Computed values

## SbMnSe₃ (space group C2/m, No. 12)
rev-vdW-DF2 results
energy of formation: -0.26 eV per atom

## Hf3Zr2C4N (space group R3m)
vdW-DF results
remark: doubtful: it includes the strain energy of another functional's geometry
energy of formation: -1.25 eV per atom

## HfNb₂CN₂ (space group P3m1, No. 156)
r2SCAN results
energy of formation: -1.25 eV per atom

## LaScAl₂O₆ (space group P3̄m1, No. 164)
SCAN results
remark: doubtful: it includes the strain energy of another functional's geometry
energy of formation: -3.46 eV per atom